Simulation summary

BLYP gives LaAgZnAl2 (Imm2) (remark: doubtful: it includes the strain energy of another functional's geometry) an enthalpy of formation of -0.41 eV/atom.
MACE-MPA-0 (machine-learned potential) predicts that NaLi4NBr2 (R-3m) has an arithmetic mean of the Voigt and Reuss shear moduli of 24.57 GPa, a Young's modulus (Voigt–Reuss–Hill average) of 60.06 GPa, a single-crystal elastic constant C11 of 73.05 GPa, a single-crystal elastic constant C12 of 27.55 GPa, a single-crystal elastic constant C13 of 13.18 GPa and a single-crystal elastic constant C33 of 71.80 GPa.
SevenNet-l3i5 (machine-learned potential) predicts that NbAu4 (C2/m) has an arithmetic mean of the Voigt and Reuss shear moduli of 15.34 GPa, a Young's modulus (Voigt–Reuss–Hill average) of 44.51 GPa, a highest phonon frequency at q = 0 for the cell used in the calculation of 141.1 cm⁻¹, a ν (Hill average) of 0.450, a vL (polycrystal) of 3.227 km s⁻¹ and an aggregate shear-wave velocity VS of 0.969 km s⁻¹.
MACE-MPA-0 (machine-learned potential) gives MoZn5 (Cmmm) a K0 of 127 GPa.
HSE predicts that Y2GeO5 (Cmc21) (+2% biaxial strain parallel to (001), zero out-of-plane strain) has a computed smallest direct gap of 4.013 eV.
PET-OMAD-S (machine-learned potential) gives GaScAl2N4 (Cm) a volume per atom of 9.3 Å³ per atom.
HSE gives LuScIn4S8 (C2/m) (-3% biaxial strain in the (010) plane, other dimensions held) a DOS near EF (about ±0.4 eV) of 0.322 states/eV per atom, a strain energy Es of 18.63 meV atom⁻¹ and an average in-plane stress (tensile positive) of -4.431 GPa.
HSE gives MgCoGe (P4/nmm) a volume per atom of 15.2 Å³ per atom.